DFT results

| Formula | Symmetry | Theory | Result |
|---|---|---|---|
| SnGa<sub>4</sub>O<sub>7</sub> | Pmn2<sub>1</sub> | r2SCAN | average Bader volume of Ga 8.9 Å3; average Bader volume of Sn 26.9 Å3; average Bader volume of O 16.1 Å3 |
| Bi4MnFe3O12 | P1 | r2SCAN+U | average Bader volume of Bi 17.8 Å3; average Bader volume of Mn 7.9 Å3; average Bader volume of Fe 7.7 Å3; average Bader volume of O 12.4 Å3 |